First-principles data

Task: estimate the GGA-PBEsol result for RhNiAs(100) in #129 (5.3 Å film) (remark: doubtful).
Answer: electronic density of states near the Fermi level (within about 0.2 eV) 0.654 states/eV per atom

Task: estimate the PBE+D3(BJ) result for SbP (antimony phosphide) in #39 (remark: doubtful).
Answer: electronic density of states near the Fermi level (within about 0.2 eV) 0.092 states/eV per atom